DFT results

| formula | symmetry | system | observed | functional | remark | result |
|---|---|---|---|---|---|---|
| A15 Mo$_{3}$Ga | - | point defect Zn$_{Ga}$, sublattice concentration 1/8 | - | DFT (PBEsol) | - | density of states within about 0.4 eV of the Fermi level 0.434 states/eV per atom |
| rhombohedral LaNbN$_{2}$Cl$_{2}$ | R3m | 2D form, 2 monolayers | - | PBE+D3(BJ) | doubtful | ionization energy 7.00 eV |
| Sn2S3Se | P3m1 | Ga substituting for Sn (site 4 of 4), 1 in 12 | - | DFT-LDA | - | computed widest gap near the Fermi level 0.247 eV; computed gap between filled and empty levels 0.000 eV |
| LaNi2As2 | I4/mmm | - | - | r2SCAN meta-GGA | - | density of states within about 0.2 eV of the Fermi level 0.461 states/eV per atom |
| GaP | - | (110) film, about 10 Å thick, with Sb for the outermost P | - | PBE+D3(BJ) | - | work function 3.88 eV |
| monoclinic In$_{4}$GaAsPSb$_{3}$ | Cm | - | - | PET-OMAD-S (machine-learned potential) | - | volume 30.0 Å³/atom |
| Mg2Pb2SSe3 | P1 | neutral Se-on-S antisite (next to 2 Mg and 4 Pb), 32-atom cell | - | HSE06@PBE | - | computed widest gap near the Fermi level 1.271 eV; computed gap between filled and empty levels 1.271 eV |
| α-quartz silicon dioxide | P3$_{2}$21 | (0001) slab, 7.3-Å-thick slab | SiO2 (amorphous): ionisation energy = 9.4 eV | DFT-LDA | - | ionization energy 8.77 eV |
| tetragonal Sr$_{4}$Zr$_{3}$SnO$_{12}$ | P4/m | - | - | DFT (PBE) | - | volume 14.1 Å³/atom |
| tetragonal PtNi$_{3}$Al$_{4}$ | P4/mmm | (110) slab, 6.1-Å-thick slab | - | DFT-LDA | - | work function 4.83 eV |
| platinum monosilicide (PtSi) | - | (010)-oriented slab, t ≈ 7 Å, outermost Pt atoms replaced with Co | - | DFT (PBE) | - | net magnetic moment 0.05 μB/atom |
| cubic Cu$_{2}$ClBr | P2$_{1}$3 | point defect V$_{Cu}^{0}$ (next to 1 Br, 3 Cl and 1 Cu), cell size N$_{atoms}$ = 32 | - | DFT-LDA | - | computed widest gap near the Fermi level 0.609 eV; computed gap between filled and empty levels 0.000 eV |
| tetragonal ZnMn$_{2}$Se$_{4}$ | I4$_{1}$/amd | - | - | SCAN | - | density of states within about 0.4 eV of the Fermi level 0.338 states/eV per atom; spin polarisation near the Fermi level 98.69 %; largest spin moment on one atom 4.026 μB |
| monoclinic HfPtS$_{4}$ | P2/m | - | - | rev-vdW-DF2 | doubtful: the cell's symmetry or starting geometry may have kept it from a lower structure | computed band gap 0.66 eV |
| C54 TiSi2 | Fddd | (001) surface, 8.6 Å film | - | DFT (PBE) | - | surface energy 1.92 J/m2 |
| tetragonal hafnium zirconate (HfZrO$_{4}$) | P$\bar{4}$m2 | point defect V$_{Hf}^{0}$, cell size N$_{atoms}$ = 24 | - | DFT (PBEsol) | - | net spin moment of the cell 4 μB; largest spin moment on one atom 0.411 μB |